First-principles data

- (V_N + 2F) defect near the interface of Si2N2O with the Si(001) substrate, 0.2 angstroms inside the silicon from interface 1: HSE06 (remark: one site in one model; not checked against measurements) binding energy (positive if bound) relative to 2 separate atoms of interstitial F 3.3 Å into the amorphous Si2N2O (Fermi level at the CBM of Si) 3.04 eV